First-principles data

Compound  Symmetry  System  Method  Remark  Result
Ni3In  P63/mmc  Ca substituting for In, 1 in 6  PBEsol  doubtful: the average over energy may be far from the value at the Fermi level itself, and can even change the other way  spin polarization around the Fermi energy -22.52 %
pyrochlore Ca<sub>2</sub>Ru<sub>2</sub>O<sub>7</sub>  -  rhenium at the ruthenium position, 1 in every 8 substituted  r2SCAN  -  spin polarization around the Fermi energy -9.69 %
MnPd<sub>9</sub>Au<sub>2</sub>  P4/mmm, #123  copper at the gold position, 1 in every 4 substituted  PBEsol  doubtful  spin polarization around the Fermi energy 5.05 %; total magnetization of the cell 9.787 μB
DyAl<sub>3</sub>  -  (111) thin film, ≈7 Å thick, Dy → La substitution at the outermost Dy sites  LDA  doubtful  spin polarization around the Fermi energy -53.80 %
MnAu<sub>3</sub>  -  (100) thin film, ca. 8 Å thick  PBEsol  -  spin polarization around the Fermi energy -29.45 %; largest single-site spin moment (m<sub>max</sub>) 4.240 μB
TiPt<sub>2</sub>  -  (010) thin film, ≈8 Å thick, Pt → Pd substitution at the outermost Pt sites  PBEsol  -  spin polarization around the Fermi energy 10.87 %; largest single-site spin moment (m<sub>max</sub>) 0.514 μB
Ba<sub>2</sub>CuO<sub>3</sub>  Immm, #71  titanium at the barium position, 1 in every 10 substituted  PBEsol  -  spin polarization around the Fermi energy -15.68 %
Sc<sub>4</sub>Rh<sub>2</sub>CoPd  R-3m, #166  neutral cobalt antisite on the palladium site, calculated in a cell of 32 atoms  r2SCAN  -  spin polarization around the Fermi energy 18.20 %; largest single-site spin moment (m<sub>max</sub>) 1.400 μB
inverse Heusler Mn<sub>2</sub>CoGe(110)  F-43m, #216  6.0 Å thin film  PBEsol  doubtful: the run may have ended in a false, metastable or unconverged electronic or spin state  spin polarization around the Fermi energy -1.94 %
Ta2MoMn  P4/mmm  (110) surface, 6.6 Å film  r2SCAN  doubtful  spin polarization around the Fermi energy -32.81 %
LiCeCu<sub>2</sub>P<sub>2</sub>  -  (11-20) thin film, ca. 8 Å thick  PBEsol  -  spin polarization around the Fermi energy 85.15 %; largest single-site spin moment (m<sub>max</sub>) 0.880 μB
tetragonal Heusler FeRh<sub>2</sub>Sn  -  neutral missing iron atom, calculated in a cell of 32 atoms  r2SCAN  -  spin polarization around the Fermi energy -25.82 %; total magnetization of the cell 28.77 μB; largest single-site spin moment (m<sub>max</sub>) 3.441 μB
MnFe2Si  Fm-3m  -  AM05  doubtful: the average over energy may be far from the value at the Fermi level itself, and can even change the other way  spin polarization around the Fermi energy 82.40 %
CeSF  P4/nmm, #129  -  PBEsol  -  spin polarization around the Fermi energy 95.85 %; largest single-site spin moment (m<sub>max</sub>) 0.830 μB
HfCoNiGa  F-43m, #216  aluminum at the gallium position, 1 in every 8 substituted  PBEsol  doubtful  spin polarization around the Fermi energy -1.26 %
V<sub>3</sub>Mo<sub>2</sub>Pd  P4/mmm, #123  iron at the vanadium position (next to 4 Mo, 4 Pd and 6 V), 1 in every 12 substituted  r2SCAN  doubtful  spin polarization around the Fermi energy 8.65 %; total magnetization of the cell 6.048 μB